With BEEF-vdW, we obtain for BaCaPd2Al4 (Amm2) an energy of formation of -0.55 eV/atom. Calculations on monoclinic SnPtO$_{4}$ (No. 10) with MACE-MPA-0 (machine-learned potential) (remark: doubtful) yield a bulk modulus of 174 GPa. With PBEsol, we obtain for tetragonal HfTiSi$_{2}$S$_{8}$ (No. 119) (uniaxial strain ∥ [100]: -2.25%) a lowest optical phonon at the zone centre (negative if imaginary) of -64.56 cm⁻¹. Calculations on tetragonal TaNbAg (No. 129) with HSE06 yield a density of states within about 0.2 eV of the Fermi level of 0.463 states/eV per atom. With LDA, we obtain for orthorhombic TiNbO$_{4}$ (No. 65) a volume of 10.8 Å³/atom. With PET-OMAD-S (machine-learned potential), we obtain for MgPb3S2Se2 (Pmm2) a volume of 25.2 Å³/atom. With r2SCAN, we obtain for TlInBi2S4 (R-3m) (1 + 1 superlattice) (remark: doubtful: the gap is so narrow that the bands may be inverted) a hole mass (harmonic mean over directions) of 0.186 m_e. With HSE06, we obtain for monoclinic TaCrIr$_{10}$ (No. 12) a density of states within about 0.4 eV of the Fermi level of 0.538 states/eV per atom, a spin polarisation near the Fermi level of 16.97 % and a largest spin moment on one atom of 3.003 μB.